Calculated properties

compound; case; theory; remark; result
non-crystalline Ga-Zn oxide of metal composition Ga:Zn = 5:1; O atom (bonded to 3 Ga at 1.85 to 2.08 Å), quenched sample no. 4, free of defects; LAK on r2SCAN geometries; "such values missed their lab check; a learned potential made the glass; the sign means little, as η is near 1"; ¹⁷O quadrupolar coupling constant C_Q 4.22 MHz
periclase (magnesium oxide); titanium dopant on a magnesium site paired with a gallium dopant on a magnesium site, charge -1, spin 1, about C2v symmetry, nucleus: O with 5 Mg at 2.03 to 2.11 Å and 1 Ti at 2.20 Å, 2.2 Å from the atom with the most spin, mean of 2 alike; PBEsol on HSE06 geometries; -; "¹⁷O A_iso 1.70 MHz; anisotropic ¹⁷O hyperfine coupling constant b (A∥ = a + 2b) 2.07 MHz; ¹⁷O nuclear quadrupole coupling e²Qq/h -0.55 MHz; Voronoi spin population of the atom 0.066 electrons"